1. a-Si<sub>3</sub>N<sub>4</sub> surface at coverages of 4.3 nm⁻² for NH<sub>2</sub> and 4.3 nm⁻² for NH, Hf atom (bonded to 4 Cl, and to 2 N of the surface) of intact adsorbed HfCl4, coverage 0.86 per nm²: PBEsol ΔSCF on r2SCAN+rVV10 geometries (remark: its lab check passed, but had no case like this; one small patch, and a learned potential made the glass; the surface is metastable, as it has a lower form; its calibration, in a metal, may not carry over; less sure, as electrons probably drifted into a level that the hole pulls down; less sure for a transition metal in a compound) Hf 4f7/2 binding energy (referenced to the vacuum level of the adsorbate-free surface, calibrated to one measured line) 20.79 eV
2. hydroxylated m-HfO<sub>2</sub>(-111) with terminal and bridging OH coverages of 2.3 and 2.3 nm⁻², Hf atom (in C8H21HfN2O; bonded to 2 N and O, and to 2 O of the surface) of the adsorbed product of the step O-Hf(NEt2)3* + H2O → O-Hf(NEt2)2(OH)* + HNEt2 (earlier: Hf(NEt2)4 binds at O-H and loses NEt2 as HNEt2), coverage 0.76 per nm²: r2SCAN ΔSCF on r2SCAN+rVV10 geometries (remark: its lab check passed, but had no case like this; its calibration, in a metal, may not carry over; the product may have lower forms; less sure for a transition metal in a compound) Hf 4f7/2 binding energy (referenced to the vacuum level of the adsorbate-free surface, calibrated to one measured line) 20.89 eV
3. bare InP(110), Hf atom (in Cl3Hf; bonded to 3 Cl, and to P of the surface) of the adsorbed product of the step HfCl4 → HfCl3* + Cl*, coverage 0.68 per nm²: r2SCAN ΔSCF on r2SCAN+rVV10 geometries (remark: its lab check passed, but had no case like this; its calibration, in a metal, may not carry over; the product may have lower forms; less sure, as electrons probably drifted into a level that the hole pulls down; less sure for a transition metal in a compound) Hf 4f7/2 binding energy (referenced to the vacuum level of the adsorbate-free surface, calibrated to one measured line) 22.13 eV
4. clean c-TaN(100) with a distorted structure, Hf atom (bonded to 4 Cl, and to N of the surface) of intact adsorbed HfCl4, coverage 0.65 per nm²: PBEsol ΔSCF on r2SCAN+rVV10 geometries (remark: its lab check passed, but had no case like this; the thin slab distorts; the surface is metastable, as it has a lower form; the slab is probably too thin, so it may be 0.4 eV off; its calibration, in a metal, may not carry over; less sure for a transition metal in a compound) Hf 4f7/2 binding energy (referenced to the Fermi level, calibrated to one measured line) 15.45 eV
5. α-cristobalite SiO2(101) with 4.9 single silanols per nm², Hf atom (in C5H7HfO2; bonded to 2 O and 5 C, and to O of the surface) of the adsorbed product of the step O-Hf(C5H5)(NMe2)(OH)* + H2O → O-Hf(C5H5)(OH)2* + HNMe2 (earlier: HfCp(NMe2)3 binds at O-H and loses NMe2 as HNMe2, then H2O replaces the grafted group's NMe2 with OH, releasing HNMe2), coverage 0.61 per nm²: HSE06 ΔSCF on r2SCAN+rVV10 geometries (remark: its lab check passed, but had no case like this; its calibration, in a metal, may not carry over; the product may have lower forms; less sure for a transition metal in a compound) Hf 4f7/2 binding energy (referenced to the vacuum level of the adsorbate-free surface, calibrated to one measured line) 22.32 eV
6. Si(100)-(2×1), with one H on each dimer atom, Hf atom (in C3H9HfO3; bonded to 3 O, and to Si of the surface) of the adsorbed product of the step Si-H* + Hf(OMe)4 → Si-Hf(OMe)3* + MeOH, coverage 0.85 per nm²: HSE06 ΔSCF on r2SCAN+rVV10 geometries (remark: its lab check passed, but had no case like this; its calibration, in a metal, may not carry over; the product may have lower forms; less sure, as electrons probably drifted into a level that the hole pulls down; less sure for a transition metal in a compound) Hf 4f7/2 binding energy (referenced to the vacuum level of the adsorbate-free surface, calibrated to one measured line) 20.81 eV
7. bare α-Al2O3(0001), Hf atom (bonded to 4 I, and to 3 O of the surface) of intact adsorbed HfI4, coverage 0.73 per nm²: PBEsol ΔSCF on r2SCAN+rVV10 geometries (remark: its lab check passed, but had no case like this; its calibration, in a metal, may not carry over; at best metastable, as a reacted form is lower; less sure for a transition metal in a compound) Hf 4f7/2 binding energy (referenced to the vacuum level of the adsorbate-free surface, calibrated to one measured line) 22.06 eV
8. bare Ir(111), Hf atom (in HfI3; bonded to 3 I, and to 3 Ir of the surface) of reacted HfI4 (split into HfI3 (on Ir) and I (on Ir)), coverage 0.98 per nm²: PBEsol ΔSCF on r2SCAN+rVV10 geometries (remark: its lab check passed, but had no case like this; its calibration, in a metal, may not carry over; other products may be lower; less sure for a transition metal in a compound) Hf 4f7/2 binding energy (referenced to the Fermi level, calibrated to one measured line) 15.25 eV